Computed values

* VCr$_2$Si$_6$ (C222, No. 21): DFT-PBE net moment 0.00 μB/atom
* Ti$_6$RhIr (P2/m, No. 10), spin polarisation off: DFT-PBE density 7.63 g/cm³, cohesive energy 6.09 eV/atom, states at Fermi level 1.42 per eV per atom
* TlCaCl3 (Pnma): DD-RSH-CAM with spin-orbit coupling theoretical excess of the least direct gap over the band gap by DD-RSH-CAM 0.05 eV
* bcc Ta: r²SCAN+rVV10 energy of formation 0.00 eV/atom